Calculated properties

formula	space group	method	remark	result
Hf4Ge2N3	P63/mmc	r2SCAN	-	magnetic moment per atom 0.00 μB/atom
Hf16Ta2CdGa4C12Bi4	P2/m	r2SCAN	-	crystal density 11.32 g/cm^3; energy relative to competing phases 18 meV atom⁻¹; E_coh 6.73 eV atom⁻¹; DOS(EF) 0.24 per eV per atom
HfMo7(411) slab	Im-3m	r2SCAN	-	E_surf 3.19 J/m2
Ba2CaH6	P-3m1	HSE06	-	computed direct gap Eg^dir 3.40 eV; computed band gap in the presence of spin-orbit coupling 3.07 eV
CaAgMo2O8	P21	r²SCAN+U	-	maximum on-site magnetic moment 0.43 μB; magnetization 0.00 T; magnetic energy difference ΔE = E_other − EFM (lowest-energy other order) -5 meV per magnetic atom
CsCa2SmCu8Si6As2	P4/mmm	r2SCAN	-	B0 68 GPa
GdAg24AlRh6F48	P-1	r²SCANh	the magnetic order is undecided	magnetic moment per atom 0.09 μB/atom
CsSc12Te15	P-62m	r²SCAN+rVV10	-	magnetic moment per atom 0.00 μB/atom